Q: What does PBEsol on HSE06 geometries give for Bi on Si's site next to a vacancy of Si in diamond cubic Si (Fd-3m) (charge +1, spin 1, about Cs symmetry, nucleus: Si with 3 Si at 2.34 to 2.37 Å and 1 Bi at 2.77 Å, 4.52 Å from the atom with the most spin) (remark: the ground state is unsure; not a gapped ground state in this method; rough, as it's sensitive to the k-mesh; the isotropic part lacks core polarization)?
A: The ²⁹Si a_iso is -4.68 MHz and the ²⁹Si anisotropic hyperfine parameter b (with A∥ = a + 2b) is -1.94 MHz.

Task: estimate the PBEsol on HSE06 geometries result for substitutional Sc on the Si site in 3C-SiC (3C polytype, charge 0, spin 1/2, about C3v symmetry, nucleus: Si with 4 C at 1.84 to 1.90 Å, 3.86 Å from the atom with the most spin, mean of 6 alike) (remark: the isotropic part lacks core polarization).
Answer: ²⁹Si a_iso 0.84 MHz and ²⁹Si anisotropic hyperfine parameter b (with A∥ = a + 2b) -0.27 MHz